DFT results

1. tungstic oxide in No. 62, conduction electrons: HSE06 + SOC Seebeck coefficient at 900 K (doping 1e+18 per cm³) -689 μV/K, Seebeck coefficient at 900 K (doping 1e+19 per cm³) -492 μV/K, Seebeck coefficient at 900 K (doping 1e+20 per cm³) -300 μV/K, Seebeck coefficient at 900 K (doping 1e+21 per cm³) -117 μV/K
2. Ba3Ga2N4 in Pnna, electrons: HSE06 + SOC Seebeck coefficient at 900 K (doping 1e+18 per cm³) -520 μV/K, Seebeck coefficient at 900 K (doping 1e+19 per cm³) -324 μV/K, Seebeck coefficient at 900 K (doping 1e+20 per cm³) -147 μV/K
3. BaAg2SnSe2S2 in No. 5, p-type carriers: r²SCAN + SOC (remark: The undoped crystal's own electrons and holes change the coefficient by 10 μV/K or more up to 10¹⁸ per cm³ at 900 K, and the second set's often at heavier doping and lower temperature too. Those values hang on the gap, and on giving electrons and holes the same relaxation time. r2SCAN usually makes a gap too narrow. HSE06 gives these bands a gap of 1.10 eV) Seebeck coefficient at 900 K (doping 1e+18 per cm³) 221 μV/K, Seebeck coefficient at 900 K (doping 1e+19 per cm³) 333 μV/K, Seebeck coefficient at 900 K (doping 1e+20 per cm³) 160 μV/K
4. BaSr(O2)2 in C2/m, electrons: r²SCAN + SOC Seebeck coefficient at 900 K (doping 1e+18 per cm³) -769 μV/K, Seebeck coefficient at 900 K (doping 1e+19 per cm³) -570 μV/K, Seebeck coefficient at 900 K (doping 1e+20 per cm³) -373 μV/K, Seebeck coefficient at 900 K (doping 1e+21 per cm³) -180 μV/K
5. Ba3Ti2O7 in Fmm2, holes: r²SCAN + SOC (remark: The holes are so heavy that they may hop rather than move in bands, which the calculation assumes) Seebeck coefficient at 900 K (doping 1e+18 per cm³) 874 μV/K, Seebeck coefficient at 900 K (doping 1e+19 per cm³) 675 μV/K, Seebeck coefficient at 900 K (doping 1e+20 per cm³) 477 μV/K, Seebeck coefficient at 900 K (doping 1e+21 per cm³) 278 μV/K
6. Sr3MoO6 in No. 14, p-type carriers: HSE06 + SOC (remark: The holes are so heavy that they may hop rather than move in bands, which the calculation assumes) Seebeck coefficient at 900 K (doping 1e+18 per cm³) 841 μV/K, Seebeck coefficient at 900 K (doping 1e+19 per cm³) 643 μV/K, Seebeck coefficient at 900 K (doping 1e+20 per cm³) 444 μV/K, Seebeck coefficient at 900 K (doping 1e+21 per cm³) 245 μV/K
7. barium zirconium borate in No. 167, p-type carriers: HSE06 + SOC Seebeck coefficient at 900 K (doping 1e+18 per cm³) 774 μV/K, Seebeck coefficient at 900 K (doping 1e+19 per cm³) 576 μV/K, Seebeck coefficient at 900 K (doping 1e+20 per cm³) 378 μV/K, Seebeck coefficient at 900 K (doping 1e+21 per cm³) 186 μV/K
8. BaBi2F8 in No. 12, conduction electrons: HSE06 + SOC Seebeck coefficient at 900 K (doping 1e+18 per cm³) -792 μV/K, Seebeck coefficient at 900 K (doping 1e+19 per cm³) -594 μV/K, Seebeck coefficient at 900 K (doping 1e+20 per cm³) -395 μV/K, Seebeck coefficient at 900 K (doping 1e+21 per cm³) -195 μV/K
9. AgHg2AlSe4 in No. 121, conduction electrons: HSE06 + SOC Seebeck coefficient at 900 K (doping 1e+18 per cm³) -344 μV/K, Seebeck coefficient at 900 K (doping 1e+19 per cm³) -168 μV/K
10. Na2YbCdSb2 in No. 26, p-type carriers: r²SCAN + SOC (remark: The undoped crystal's own electrons and holes change the coefficient by 10 μV/K or more up to 10²¹ per cm³ at 300 K, up to 10²¹ at 600 K and up to 10²¹ at 900 K, and the second set's often at heavier doping and lower temperature too. Those values, of which some even have their sign reversed, hang on the overlap, and on giving electrons and holes the same relaxation time. r2SCAN can close a real gap. HSE06 gives these bands a gap of 0.68 eV; The holes are so heavy that they may hop rather than move in bands, which the calculation assumes) Seebeck coefficient at 900 K (doping 1e+18 per cm³) -114 μV/K, Seebeck coefficient at 900 K (doping 1e+19 per cm³) -114 μV/K, Seebeck coefficient at 900 K (doping 1e+20 per cm³) -116 μV/K, Seebeck coefficient at 900 K (doping 1e+21 per cm³) -131 μV/K
11. 2H-molybdenum(IV) sulfide in No. 194, conduction electrons: r²SCAN + SOC (remark: The undoped crystal's own electrons and holes change the coefficient by 10 μV/K or more up to 10¹⁸ per cm³ at 900 K, and the second set's often at heavier doping and lower temperature too. Those values hang on the gap, and on giving electrons and holes the same relaxation time. r2SCAN usually makes a gap too narrow. HSE06 gives these bands a gap of 1.46 eV) Seebeck coefficient at 900 K (doping 1e+18 per cm³) -607 μV/K, Seebeck coefficient at 900 K (doping 1e+19 per cm³) -577 μV/K, Seebeck coefficient at 900 K (doping 1e+20 per cm³) -381 μV/K, Seebeck coefficient at 900 K (doping 1e+21 per cm³) -188 μV/K
12. Ca2MoO5 in No. 5, conduction electrons: HSE06 + SOC (remark: The electrons are so heavy that they may hop rather than move in bands, which the calculation assumes) Seebeck coefficient at 900 K (doping 1e+18 per cm³) -869 μV/K, Seebeck coefficient at 900 K (doping 1e+19 per cm³) -671 μV/K, Seebeck coefficient at 900 K (doping 1e+20 per cm³) -473 μV/K, Seebeck coefficient at 900 K (doping 1e+21 per cm³) -275 μV/K